Simulation summary

Calculations on F4FeLi [C2/c, monoclinic] with r²SCAN+U yield an energy separation to the next valence band of the same spin of 0.00 eV.
With r2SCAN, we obtain for CrH6KNa2 [P21/c, monoclinic] an energy separation to the next valence band of the same spin of 0.00 eV and an energy offset to the valence-band maximum of the other spin channel of 0.50 eV.
With r²SCAN+rVV10, we obtain for CeCs3Nd2S6 [C2/m, monoclinic] an energy separation to the next valence band of the same spin of 1.96 eV and an energy offset to the valence-band maximum of the other spin channel of 1.94 eV.
With r2SCAN, we obtain for Cu2GaO7Sr2Tb [Ima2, orthorhombic] an energy separation to the next valence band of the same spin of 0.00 eV.
With r2SCAN, we obtain for Li3Mg2O6Pu [C2/m, monoclinic] an energy separation to the next valence band of the same spin of 0.08 eV.
Calculations on Cl5Cs2OU [I4mm, tetragonal] with r²SCAN+U yield an energy separation to the next valence band of the same spin of 1.16 eV and an energy offset to the valence-band maximum of the other spin channel of 1.07 eV.
With r²SCAN+U, we obtain for FeO8V3 [Cm, monoclinic] an energy separation to the next valence band of the same spin of 0.39 eV.
With r²SCAN+U, we obtain for Ba4LaCrTi4O15 [Cmmm] an energy separation to the next valence band of the same spin of 0.00 eV.
With r²SCAN+rVV10, we obtain for FrLiMnS2 [I-4m2] an energy separation to the next valence band of the same spin of 0.53 eV.
With r²SCAN+rVV10, we obtain for ordered FeTe0.75S0.25 [P4mm, tetragonal] an energy separation to the next valence band of the same spin of 0.33 eV.
Calculations on O12Os3Rb2Ta [R-3m, rhombohedral] with r2SCAN yield an energy separation to the next valence band of the same spin of 0.01 eV.
With r2SCAN, we obtain for Fe2S3Tl [P21/m, monoclinic] an energy separation to the next valence band of the same spin of 0.00 eV.
With r²SCAN+U+rVV10, we obtain for Tl2MnTeO6 [P-31c] an energy separation to the next valence band of the same spin of 0.67 eV.
Calculations on CsCm(SeO4)2 [P-3, trigonal] with r2SCAN yield an energy separation to the next valence band of the same spin of 0.01 eV.
With r²SCAN+U, we obtain for orthorhombic YFO [Pnma, orthorhombic] an energy separation to the next valence band of the same spin of 0.00 eV.
With r²SCAN+rVV10, we obtain for BrCs2I5Nb [I4mm, tetragonal] an energy separation to the next valence band of the same spin of 0.65 eV.
Calculations on MnNaScTe3 [Cmcm, orthorhombic] with r²SCAN+rVV10 yield an energy separation to the next valence band of the same spin of 0.00 eV.
Calculations on AsBaMoO6 [P312, trigonal] with r²SCAN+U yield an energy separation to the next valence band of the same spin of 1.44 eV.
With r²SCAN+rVV10, we obtain for Al2Br8In [C2/m, monoclinic] an energy separation to the next valence band of the same spin of 1.70 eV.
Calculations on C26H28CoF2N4O10 [P-1] with r²SCAN+rVV10 yield an energy separation to the next valence band of the same spin of 0.02 eV and an energy offset to the valence-band maximum of the other spin channel of 0.31 eV.
Calculations on As6Cs3PaU2 [C2/m, monoclinic] with r²SCAN+rVV10 yield an energy separation to the next valence band of the same spin of 0.15 eV.
With r²SCAN+U, we obtain for O4UY [R-3m, rhombohedral] an energy separation to the next valence band of the same spin of 1.82 eV.
Calculations on Pb2Cm2O7 [Fd-3m] with r2SCAN yield an energy separation to the next valence band of the same spin of 0.17 eV.
Calculations on Cu2O9PbSe3 [P-1, triclinic] with r2SCAN yield an energy separation to the next valence band of the same spin of 0.05 eV.
Calculations on Br4InPu [C2/c, monoclinic] with r²SCAN+rVV10 yield an energy separation to the next valence band of the same spin of 0.00 eV and an energy offset to the valence-band maximum of the other spin channel of 0.39 eV.
With r2SCAN, we obtain for 6H-Ba3CeO9Ru2 an energy separation to the next valence band of the same spin of 0.00 eV.
Calculations on Br2Cl2CuK2 [Fmmm, orthorhombic] with r²SCAN+rVV10 yield an energy separation to the next valence band of the same spin of 0.48 eV.
With r²SCAN+U, we obtain for Al3FeO8Zn2 [R-3m, rhombohedral] an energy separation to the next valence band of the same spin of 0.00 eV.
With r²SCAN+rVV10, we obtain for Ce2Rb3S6Sc [C2/m, monoclinic] an energy separation to the next valence band of the same spin of 0.00 eV and an energy offset to the valence-band maximum of the other spin channel of 2.01 eV.
With r²SCAN+U, we obtain for F6KMoNa [P-31c, trigonal] an energy separation to the next valence band of the same spin of 0.00 eV.
Calculations on Ca9Ga10Nb2O42Si6 [P1, triclinic] with r2SCAN yield an energy separation to the next valence band of the same spin of 0.01 eV and an energy offset to the valence-band maximum of the other spin channel of 0.01 eV.
With r2SCAN, we obtain for O4PuTl [P21/c, monoclinic] an energy separation to the next valence band of the same spin of 0.06 eV.